With r²SCAN with semicore states, we obtain for a Ga atom (bonded to 4 O at 1.84 to 1.89 Å) (the higher in coupling of 2 such) in amorphous In-Ga-Zn-O (In:Ga:Zn = 1:4:1) (quenched structure 3, no defects) (remark: such values missed their lab check; a learned potential made the glass) a nuclear quadrupole coupling constant C_Q of ⁷¹Ga of 14.9 MHz.
Calculations on a Ga atom (bonded to 5 O; 3.75 Å from the defect) at an O vacancy (charge 0; the missing O was bonded to 2 In and 1 Zn; nearest metals In at 1.9 Å, Zn at 2.3 Å, Zn at 2.6 Å, In at 2.7 Å and Zn at 3.2 Å) in amorphous In-Ga-Zn-O (In:Ga:Zn = 2:1:2) with HSE06 on r²SCAN geometries (remark: such values missed their lab check; a learned potential made the glass; it may ionize in a larger cell) yield a nuclear quadrupole coupling constant C_Q of ⁷¹Ga of 22.3 MHz.
With r2SCAN, we obtain for a Ga atom (bonded to 4 O; 3.48 Å from the defect) at an O vacancy holding two H (charge +2; as one H on metal and a hydroxyl; the missing O was bonded to 3 Ga; nearest metals Ga at 1.8 Å, Ga at 1.9 Å, Ga at 2.3 Å, Ga at 3.0 Å and Ga at 3.7 Å) in amorphous-phase Ga2O3 (remark: such values missed their lab check; a learned potential made the glass) a nuclear quadrupole coupling constant C_Q of ⁷¹Ga of -21.2 MHz and a quadrupolar asymmetry parameter ηQ of 0.73.
With r2SCAN, we obtain for a Ga atom (bonded to 4 O; 2.39 Å from the defect) at interstitial H (charge -1; as a hydroxyl; nearest metals Zn at 2.3 Å, Ga at 2.4 Å, Ga at 2.5 Å, Zn at 2.6 Å and Ga at 3.3 Å) in amorphous gallium zinc oxide with an atomic Ga:Zn ratio of 2:1 (remark: such values missed their lab check; a learned potential made the glass; it may ionize in a larger cell; metals trap two of the electrons) a nuclear quadrupole coupling constant C_Q of ⁷¹Ga of -11.6 MHz and a quadrupolar asymmetry parameter ηQ of 0.88.